First-principles data

With r2SCAN+rVV10//rev-vdW-DF2, we obtain for MoO₂Br on the (110) surface of molybdenum (remark: the same calculation in rev-vdW-DF2 missed its lab check; some starts fell apart, so it may be short-lived) an energy of adsorption (negative = exothermic) of -6.07 eV and a formation energy taking Mo(s), HBr(g), H₂O(g) and H₂(g) as the reference states of -4.20 eV.

Calculations on a C vacancy near the interface of SiO2 on 4H-SiC(11-20) (2.2 Å into the 4H-SiC from interface 2, at a site bonded to 4 Si) with r2SCAN (remark: one site in one model; the defect moves or rebonds away from this site; a charge may be bound only by the small cell; the same calculation in HSE06 missed its lab check) yield an effective U for charge state 0 of 1.75 eV and an effective U for charge state -1 of -0.35 eV.

With a mean-field microkinetic model on RPBE//rev-vdW-DF2 (worse than guessing on published processes), we obtain for thermally activated (plasma-free) ALD of Al₃Ta on Al₃Ta(110) with Al termination, exposures in the order TaBr₅, Al(CH₃)₂Cl, H₂ (doses: 10 Pa for 2 s then 100 Pa for 10 s then 100 Pa for 10 s, with 5 s purges) (remark: this model missed its lab check; saturation is unsure, as dense layers rebuild the surface; no growth of Al3Ta; that may be false, as this functional puts deposition too far uphill) a net Al growth per cycle at 200 °C of 0.00 atoms/nm² and a net Ta growth per cycle at 200 °C of 0.00 atoms/nm².

With optB88-vdW//rev-vdW-DF2, we obtain for the elementary step C₂H₂* + * → CHC* + H* on Mo₃Si(110) with Si termination (remark: not checked against measurements) a ΔE_rxn (species adsorbed separately) of 0.61 eV.

With HSE06 ΔSCF on r2SCAN geometries, we obtain for the O atom (of those within 4 Å) whose 1s level changes most at interstitial H (charge -1) in a-InGaZnO (In:Ga:Zn = 1:1:4) (remark: not checked against measurements; a learned potential made the glass; some sites include a lasting rearrangement of the glass; most sites probably have a lower form) a dispersion (1 s.d.) of oxygen 1s core-level shifts among 16 sites of 0.56 eV.

With PBE0-D3(BJ)//ωB97X-D3(BJ), we obtain for the gas-phase dissociative electron attachment e⁻ + GeMe2(OMe)2 → GeMe(OMe)2 + CH3⁻ (remark: not checked against measurements) a thermodynamic energy threshold E_thr at 0 K of 3.41 eV.

Calculations on an O atom (bonded to 3 In at 2.01 to 2.13 Å) in a-InGaZnO (In:Ga:Zn = 2:2:1) (defect-free, melt-quenched sample 1) with r2SCAN (remark: such values missed their lab check; a learned potential made the glass) yield an oxygen-17 quadrupolar coupling C_Q of 4.54 MHz and an EFG asymmetry parameter η of 0.67.

With HSE06, we obtain for interstitial-type H defect near the interface of an orthorhombic Hf₀.₅Zr₀.₅O₂(100) layer on non-crystalline SiO₂ (4.1 Å into the orthorhombic Hf0.5Zr0.5O2 from interface 2, bonded to 1 O at charge +1, bonded to 1 Hf + 2 Zr at charge -1) (remark: one site in one model; one charge is only metastable; the H stays a proton, with its electrons on the stack's own atoms; its depth differs with its charge; this method missed its lab check; includes rebonding) a vertical level above valence band of orthorhombic Hf0.5Zr0.5O2 (charge 0 to +1) of 3.73 eV, an energy gained by relaxing the defect in charge state +1 from the geometry of charge state 0 of 2.09 eV and a mass-weighted atomic displacement on charge capture or emission, ΔQ (+1/0) of 9.0 amu^½ Å.

With rev-vdW-DF2, we obtain for BF₃ on the bare TiN(100) surface (non-dissociative adsorption, θ = 0.86 nm⁻²) (remark: the same calculation in r2SCAN+rVV10 missed its lab check) an adsorption energy, defined as E(adsorbate/surface) − E(surface) − E(free adsorbate) of -1.64 eV.

Calculations on the ligand transfer F* + TiCl4 → Cl* + TiFCl3, which hands Cl to a top Zn atom (originally bonded to 4 F and 1 O) on fluorine-passivated wurtzite ZnO(10-10) with 11.9 fluorine atoms per nm² (1.34 nm² slab cell) with HSE06-D3(BJ)//r2SCAN+rVV10 (remark: r2SCAN+rVV10 missed its lab check on barriers; a higher saddle may lie on the way; a ligand has nearly transferred in the adsorbed state; a lower path may exist; includes a rearrangement after desorption; the barrier may be largely the molecule's release from another site; the saddle covers only part of the step; the surface is metastable, as it has a lower form) yield an overall activation energy with desorption included, taken as the largest climb from any state to a later one of 0.92 eV.

With RPBE//rev-vdW-DF2, we obtain for dissociation of adsorbed SiH₃OC(CH₃)(CHC(CH₃)(O)) into adsorbed SiH₂OC(CH₃)(CHC(CH₃)(O)) and an adsorbed H atom on the (111) surface of Rh (remark: a lower, chelated state may have been missed; the path may rise further; the barrier may be far too high, as the path may not begin at the reactant's lowest pose; it probably has a faster way to split; only an estimate, as no saddle converged; a reactant or product has no intact minimum; further bonds break past the saddle; the reactant is unbound in this method, so this means little) a barrier height from the adsorbed reactant to the transition state of 0.02 eV.

Calculations on adsorbed CH₃C(CH₃)N on ε-TaN(10-11) (N termination) with rev-vdW-DF2 yield a closest C(ads)–Ta(surf) contact of 2.36 Å, a closest N(ads)–Ta(surf) contact of 2.09 Å, a C–C bond distance in the adsorbate of 1.51 Å and a length of the C–N bond in the adsorbed state of 1.40 Å.

Calculations on the reaction 1/2 [CoCl2]2(g) + 3 SiH4(g) → CoSi2(s) + SiCl2(g) + 6 H2(g) with ωB97M(2) with measured sublimation enthalpies and rev-vdW-DF2's formation energy of the solid (remark: the same calculation in ωB97M-V missed its lab check) yield a ΔH_rxn(298 K) of -1.96 eV.

Calculations on the reaction Al(N(CH3)2)I2* → Al(N(CH3)2)I* + I* on Al/Sc-terminated Al3Sc(111) with optB88-vdW//rev-vdW-DF2 (remark: this method puts whole depositions too far uphill) yield a ΔE_rxn (species adsorbed separately) of -0.11 eV.

Calculations on an isolated pair of neutral C and W atoms (lowest electronic state found, relative to the separate atoms) with scalar-relativistic CCSD(T) (remark: not checked against measurements; lacks spin-orbit coupling, which matters here) yield an interatomic potential energy U(r) at r = 0.8 Å of 123.1 eV, an interatomic potential energy U(r) at r = 0.9 Å of 70.07 eV, an interatomic potential energy U(r) at r = 1 Å of 39.32 eV, an interatomic potential energy U(r) at r = 1.1 Å of 20.81 eV, an interatomic potential energy U(r) at r = 1.2 Å of 9.445 eV and an interatomic potential energy U(r) at r = 1.3 Å of 2.545 eV.

With HSE06 + Boltzmann transport with a constant mean free path, we obtain for LuCoGe₂ (Cmcm, #63) (geometry optimized at the r²SCAN level, axis convention a < c < b) (remark: the same calculation in r2SCAN missed its lab check; so anisotropic that a polycrystal's value can lie far from the mean) an ordinary RH at 295 K (H ∥ a, low-field limit, negative if electron-like) of 2.09 ×10⁻¹⁰ m³/C, a 295 K ordinary Hall coeff. (low field, B along b, − for electrons, + for holes) of 0.540 ×10⁻¹⁰ m³/C, a 295 K low-field ordinary Hall coefficient (B along c, electrons negative, holes positive) of 1.57 ×10⁻¹⁰ m³/C and an orientationally averaged weak-field ordinary Hall coefficient at 295 K of 1.40 ×10⁻¹⁰ m³/C.